Simulation summary

Sr2ScGeSe5(010) surface (space group Cmc21, #36), half a layer of Se termination above Se
functional: r²SCAN+rVV10
outward relaxation of surface Se atoms relative to the slab center: 0.01 Å

ScCoGe (space group Pnma), (100) surface, ending in Sc over Co
functional: r2SCAN
outward relaxation of surface Sc atoms relative to the slab center: -0.24 Å

Ag2Ga (space group P-62m), (10-10) surface, ending in half a plane of Ag2Ga over Ag
functional: r2SCAN
outward relaxation of surface Ga atoms relative to the slab center: -0.09 Å

BaSnSb2(110) surface (space group I4/mcm, #140), half a layer of Ba termination above Sb
functional: r²SCAN+rVV10
outward relaxation of surface Ba atoms relative to the slab center: -0.50 Å

TeSeO4 (space group Cc), (010) surface, ending in O over TeO2
functional: r2SCAN
outward relaxation of surface O atoms relative to the slab center: 0.37 Å

ZrIn(101) surface (space group P4/mmm, #123), ZrIn termination above ZrIn
functional: r2SCAN
outward relaxation of surface Zr atoms relative to the slab center: -0.10 Å
outward relaxation of surface In atoms relative to the slab center: 0.14 Å

SnV4S8 (space group F-43m), (210) surface, ending in S over S (out of 3 S), V, 2 S (out of 3 S), V and Sn
functional: r2SCAN
outward relaxation of surface S atoms relative to the slab center: 0.01 Å

Rb8ZrMo6O24 (space group C2/m), (010) surface, ending in 2 O over Rb2O2
functional: r2SCAN
outward relaxation of surface O atoms relative to the slab center: -0.12 Å